DFT results

r2SCAN+rVV10//rev-vdW-DF2 predicts that the reaction CH2CC* → CHCC* + H* on Al/Ir-terminated IrAl(110) (remark: the same calculation in rev-vdW-DF2 missed its lab check) has an activation energy from the adsorbed reactant of 1.28 eV.
PBEsol ΔSCF on r2SCAN+rVV10 geometries gives a C atom (in CH4Cl2HfN; bonded to 3 H and N) of the adsorbed product of the step O-HfCl3* + MeNH2 → O-HfCl2(NHMe)* + HCl (earlier: HfCl4 binds at O-H and loses Cl as HCl) on (101) face of alpha-cristobalite SiO2 carrying 4.9 hydroxyls per square nanometre as single silanols (surface coverage 0.61 nm⁻²) (remark: its lab check passed, but had no case like this; the product may have lower forms) a C 1s core ionization energy (relative to the vacuum level of the surface with no adsorbate, calibrated using one experimental peak) of 291.04 eV.
r2SCAN on HSE06 geometries predicts that Cu on Si's site in zinc-blende SiGe [F-43m] (an ordered alloy, charge 0, spin 1/2, about Cs symmetry, nucleus: Ge with 1 Cu at 2.33 Å and 3 Si at 2.38 to 2.41 Å, 3.85 Å from the atom with the most spin) (remark: not the lowest state that a search found; not HSE06's ground state; probably depends on the cell's size; a mean over unlike nuclei or directions; sensitive to the k-mesh; rough, as it's sensitive to the k-mesh; the isotropic part lacks core polarization) has an a_iso(⁷³Ge) of -22.0 MHz and a ⁷³Ge dipolar hyperfine constant T (A∥ = a_iso + 2T) of -3.91 MHz.
HSE06 on r2SCAN+rVV10 geometries gives a free-standing (111) film of 3 cation layers cut from polar orthorhombic (Pca21) HfO2 (polar axis c, with 1 × (F⁻ added on the positive face and O replaced by F on the negative face) per 45 Å² cell) (remark: not checked against measurements; the k-mesh can miss a band edge) an electron affinity from the bulk CBM at the positive polar surface of 2.55 eV and an Eea relative to the bulk conduction-band edge (negatively polarised face) of 1.94 eV.